Simulation summary

Ag1 Ga1 Re2 (P4/mmm); PBE (remark: doubtful: it includes the strain energy of another functional's geometry); formation enthalpy 0.7 eV atom⁻¹
NaLuVO4 (I4mm); PBE; formation enthalpy -2.6 eV atom⁻¹
F6 Ir1 Li1 (R-3); SevenNet-l3i5 (machine-learned potential); formation enthalpy -1.9 eV atom⁻¹
Cs3Ag3Bi2 (P-6m2); LDA; formation enthalpy 0.2 eV atom⁻¹
La2 Li1 Na1 O12 Ti4 (P1); MACE-MPA-0 (machine-learned potential); formation enthalpy -3.2 eV atom⁻¹
Hf3 N5 Zr2 (C2/m); PET-MAD-S 1.6 (machine-learned potential); formation enthalpy -1.9 eV atom⁻¹
Cd1 Cu3 S4 (P3m1); WC (remark: doubtful: it includes the strain energy of another functional's geometry); formation enthalpy -0.3 eV atom⁻¹
Ca1 O8 Rh4 Zn1 (F-43m); MACE-MPA-0 (machine-learned potential); formation enthalpy -1.3 eV atom⁻¹
Ag1 Co1 (P-6m2), FM; PBEsol; formation enthalpy 0.5 eV atom⁻¹
C1 Ge1 Sn2 (P3m1); SCAN; formation enthalpy 0.7 eV atom⁻¹
N2 O1 Si1 Ti1 (Cc); PBEsol (remark: doubtful: it includes the strain energy of another functional's geometry); formation enthalpy -1.7 eV atom⁻¹
S1 Te1 W1 (P6_3mc); PBE+D3(BJ); formation enthalpy -0.5 eV atom⁻¹
Mo1 Re1 Te8 W2 (Pm); PBE+D3(BJ); formation enthalpy -0.1 eV atom⁻¹
Eu2 Si5 Sr2 Zn3 (P-6m2); PBE+U; formation enthalpy -0.4 eV atom⁻¹
Co3 Ni1 Ru1 Si10 (Imm2); MACE-MPA-0 (machine-learned potential); formation enthalpy -0.4 eV atom⁻¹
Ag4 Ga1 Mn2 Sn1 (R-3m); WC (remark: doubtful: it includes the strain energy of another functional's geometry); formation enthalpy 0.1 eV atom⁻¹
Nb1 O6 Sb1 Sr2 (P4/mmm); SevenNet-l3i5 (machine-learned potential); formation enthalpy -2.3 eV atom⁻¹
Cl3 Mn2 N3 Sc2 (P-6m2); PET-OMat-S (machine-learned potential); formation enthalpy -0.9 eV atom⁻¹
NaLiS2 (P-6m2); PBE; formation enthalpy -0.9 eV atom⁻¹
Co2 Ru1 Ta1 (P4/mmm); MACE-MPA-0 (machine-learned potential); formation enthalpy -0.2 eV atom⁻¹
Ag1 Ga1 S1 Se1 (R3m); optB88-vdW; formation enthalpy -0.1 eV atom⁻¹
Ba2 O6 Sb1 Ta1 (P4/mmm); PBEsol; formation enthalpy -2.5 eV atom⁻¹
Ba2 O6 Sn1 Zr1 (P4/mmm); revPBE; formation enthalpy -2.6 eV atom⁻¹
Al1 In1 N5 Sc3 (R3m); r2SCAN+rVV10; formation enthalpy -1.6 eV atom⁻¹
Br3 Cl1 Li4 (Pm-3m); r²SCAN; formation enthalpy -1.9 eV atom⁻¹
Ge1 Si3 W2 (Cm); LDA (remark: doubtful: it includes the strain energy of another functional's geometry); formation enthalpy -0.3 eV atom⁻¹
Mo1 N6 Ti3 V2 (Pmm2); LDA; formation enthalpy -1.9 eV atom⁻¹
HfTi5O6 (P-6); PBEsol; formation enthalpy -2.7 eV atom⁻¹
alpha-Sr2VO4 (I4/mmm); LDA (remark: doubtful: it includes the strain energy of another functional's geometry); formation enthalpy -3.2 eV atom⁻¹
Pb7 Se1 Te6 (C2/m); PET-OMat-S (machine-learned potential); formation enthalpy -0.4 eV atom⁻¹
O2 Pt1 S2 Sr2 (I4/mmm); r²SCAN (remark: doubtful: it includes the strain energy of another functional's geometry); formation enthalpy -1.7 eV atom⁻¹
Ge2 Lu2 O5 (P-3m1); PBE (remark: doubtful: it includes the strain energy of another functional's geometry); formation enthalpy -2.1 eV atom⁻¹